Computed values

Formula; Space group; System; Theory; Result
NiSeO4; Cmcm; -; r²SCAN+U; "highest magnetic moment on any atom 1.72 Bohr magnetons; saturation magnetization 0.00 T; energy change from FM to the most stable non-FM ordering -12 meV per magnetic atom"
(100)-oriented ZnCN2 surface; Cmc2_1, #36; -; r²SCAN; VBM depth below vacuum 6.21 eV
Nb9Bi; P4/mmm; spin-orbit: if heavy; Eliashberg theory (on r²SCAN's linear response, with PBEsol's spin-orbit correction); "T_c (isotropic Migdal–Eliashberg) 8.2 K; anisotropic Migdal–Eliashberg critical temperature T_c (r²SCAN, SOC-corrected where applicable) 8.4 K; λ 0.94; logarithmic average phonon frequency ω_log in r2SCAN, including any spin-orbit correction 13.2 meV; linear specific heat coefficient γ_el (r2SCAN, incl. any SOC correction) 42.81 mJ/(mol K²); clean-limit London penetration depth (r2SCAN, with any spin-orbit correction) 60 nm"
copper gallium aluminum selenide Cu2GaAlSe4; I-4, #82; -; r²SCAN; K_0 71 GPa
manganese iron silicide MnFeSi2; P2_1, #4; (110) facet; r²SCAN; surface energy per unit area 1.84 J/m²
Bi2O2ICl; P4mm; -; r²SCAN+rVV10; "mass per unit volume 7.86 g/cm^3; formation energy with respect to competing phases 12 meV per atom; cohesive energy 3.55 eV per atom"
mercury oxide Hg3O2; Cc, #9; -; r²SCAN+D4; V/N 18.4 Å³ per atom
LuBO3; R-3c, #167; temperature: 300; Boltzmann equation in PET-MAD, on a structure that the potential relaxed and DFT didn't; "wave-like tunneling fraction of κ_L at 300 K from the Boltzmann transport equation with a machine learning potential 4.04 %; four-phonon scattering fraction for heat-carrying phonons at 300 K (BTE, MLIP) 6.7 %; mean free path above which phonons carry half of the heat at 300 K (Boltzmann transport, machine-learned potential) 28.7 nm; lattice contribution to the a-axis thermal conductivity at 300 K (MLFF + BTE) 6.75 W/(m·K); MLIP-based phonon thermal conductivity in the b direction at 300 K from Boltzmann transport theory 6.75 W/(m·K); MLIP-based BTE lattice thermal conductivity along c at 300 K 7.88 W/(m·K)"
magnesium zirconium nitride MgZr2N3; Immm, #71; -; r²SCAN; "mass per unit volume 5.94 g/cm^3; cohesive energy 6.30 eV per atom; D(E_F) 0.197 per eV per atom"
wurtzite MgO; P6_3mc, #186; -; a switching path (energies and Berry phases in r²SCAN); intrinsic coercive field 21.9 MV/cm
Hf4Sb5Te3; Pmm2, #25; -; Meep, on r²SCAN; "extinction ratio of the wire grid at 365 nm 38.4 dB; wire grid polarizer transmission (365 nm) 63 %"
SnGeBr8; F-43m, #216; -; DD-r²SCANH with spin-orbit coupling; bandgap difference (lowest direct − fundamental, DD-r2SCANH) 0.00 eV
sulvanite-type Cu3VTe4; -; temperature: 300, mass of: V, mass: 181.0; Boltzmann equation in r²SCAN+rVV10, with V's mass set to 181; "orientation-averaged phonon thermal conductivity at 300 K from the Boltzmann transport equation using r²SCAN and a modified mass for one element 5.78 W/(m·K); lattice thermal conductivity along the most conductive direction at 300 K (BTE, r2SCAN, atomic mass of one element changed) 5.78 W/(m·K); minimum over directions of the lattice thermal conductivity κ_l at 300 K from r2SCAN Boltzmann transport with mass substitution on one element 5.78 W/(m·K); κ_lat anisotropy ratio (max/min) at 300 K from the r2SCAN phonon BTE with mass substitution on a single element 1.00; isotopically pure average lattice thermal conductivity at 300 K (r2SCAN, BTE, one element's mass changed) 5.85 W/(m·K); mean fractional linewidth ⟨Γ/ω⟩ at T = 300 K from the phonon BTE (r2SCAN, one element assigned a different mass) 1.00 %"
Mo2Si2O7; C2/m, #12; -; r²SCANh; V/N 11.6 Å³ per atom
cesium iridium arsenide CsIr2As2; I4/mmm, #139; -; r²SCAN; "shear modulus 41 GPa; elastic modulus (E) 99 GPa"
ZnGaO(BO3); Pnma, #62; (001) facet; r²SCAN; surface energy per unit area 1.01 J/m²